DFT results

DFT (PBEsol) run on hafnium zirconium tantalum selenide HfZrTa2Se8, atomically thin sheet finished: density of states within about 0.4 eV of the Fermi level = 0.388 states/eV per atom
DFT (PBEsol) run on ReB2-type WB2 (space group P63/mmc), (10-10) surface, 10.1 Å film finished: density of states within about 0.2 eV of the Fermi level = 0.224 states/eV per atom
DFT (PBEsol) run on Mg3La4Y intermetallic (space group P4/mmm, #123), substitutional strontium on the yttrium site, 1 in every 4 substituted finished: substitution energy = 0.4 eV
BLYP run on AuAsTe4 (space group C2/m), (010) surface, 4.2 Å film finished: work function = 3.7 eV
DFT (PBEsol) run on Ta7Rh6 intermetallic (space group R-3m, #166), (10-11) surface plane, thickness t = 13.3 Å finished: density of states within about 0.2 eV of the Fermi level = 1.057 states/eV per atom
rVV10 run on TaMoS3Se (space group P3m1, #156), substitutional arsenic on the selenium site (next to 3 Ta), 1 in every 6 substituted finished: substitution energy = 1.6 eV
HSE06 hybrid DFT run on NiAu5In4 intermetallic (space group C2/m, #12) finished: theoretical band gap = 0.0 eV
r2SCAN meta-GGA run on Ta3Nb5As3P5 (space group Cm, #8), neutral hydrogen at an interstitial site, 32-atom simulation cell finished: density of states within about 0.4 eV of the Fermi level = 0.255 states/eV per atom
r2SCAN meta-GGA run on ordered Sn0.375Ge0.625 (space group Pmm2, #25), substitutional aluminum on the tin site (site 1 of 3), 1 in every 12 substituted finished: density of states within about 0.4 eV of the Fermi level = 0.139 states/eV per atom
r2SCAN meta-GGA run on InGaS2 (space group C2/c) finished: electron effective mass = 0.30 electron masses
r2SCAN meta-GGA run on ScTiCo2 intermetallic (space group Fm-3m, #225), (110) surface plane, thickness t = 8.5 Å (remark: doubtful) finished: magnetic moment = 0.1 μB per atom
r²SCAN+rVV10 run on tantalum niobium tungsten sulfide Ta2NbWS8 (space group Pmm2, #25), neutral antisite tungsten on the tantalum sublattice (site 2 of 2), 24-atom simulation cell finished: density of states within about 0.4 eV of the Fermi level = 0.473 states/eV per atom